r2SCAN+U predicts that TiCrO₃ (space group #62) has a site magnetic moment (max.) of 2.40 μ_B, a saturation magnetisation μ_0M_s of 0.00 T and an energy advantage of parallel spin alignment over the best alternative arrangement of -6 meV per magnetic atom.

r²SCAN predicts that Sn₄PdCs₄ (space group #23) has a density of 4.59 g/cm^3, an energy relative to the most stable decomposition products of 28 meV/atom and an atomisation energy per atom of 2.60 eV per atom.

r²SCAN gives BaNa₃IO₆ (space group #5) a mass of O₂ liberated in step 1 per unit mass of starting material of 9.9 %.

r²SCAN gives GaTb₃Ca₂Si₂ (space group #63) (remark: 4f moments left out; the magnetic order is undecided) a net spin moment of 0.01 μB per atom.

r²SCAN gives Ga₄Ir₂Mn (space group #88) a site magnetic moment (max.) of 4.15 μ_B, a saturation magnetisation μ_0M_s of 0.00 T, an absolute spin polarisation at the Fermi level of 0.0 % and an energy advantage of parallel spin alignment over the best alternative arrangement of -4 meV per magnetic atom.

r²SCAN gives V₄NbC₄ (space group #87) an average volume per atom of 10.3 Å3/atom.

r²SCAN predicts that CoLiSCl (space group #24) has a net spin moment of 0.00 μB per atom.

HSE gives LaHSe (space group #187) a theoretical band-gap energy of 2.66 eV.

HSE predicts that OsLaBa₂O₆ (space group #148) has a theoretical band-gap energy of 2.08 eV.

HSE gives VNaRb₂O₄ (space group #11) a theoretical band-gap energy of 5.64 eV.

HSE gives LiAsF4 (space group C2) a theoretical band-gap energy of 6.60 eV.

learned potential, on a structure that it relaxed and DFT didn't predicts that an OsNaRb₂O₆(010) slab (space group #42) has a MLIP adsorption energy of H (MLIP-relaxed structure, no DFT relaxation) of -2.74 eV.

r2SCAN+U gives CaNiSe₂O₆ (space group #2) a ΔHf of -1.57 eV per atom.

r2SCAN+U+rVV10 predicts that MoCoI₆ (space group #1) has a ΔHf of -0.28 eV per atom.

Experimentally, CoS (P63/mmc) has a Curie-Weiss temperature of -632 K. r2SCAN fit to orders gives CoS (space group F-43m) (transition: Néel) a Weiss temperature θ from a fit to spin-configuration energies of -1103 K.

In experiments on Mg2NiH4 (C2/c), the density is 2.72 g/cm³. r²SCAN predicts that Mg₂NiH₄ (dimagnesium nickel tetrahydride) (space group #227) (treated as non-magnetic) has a density of 2.89 g/cm^3, an atomisation energy per atom of 2.43 eV per atom and a DOS at the Fermi level of 0.26 per eV per atom.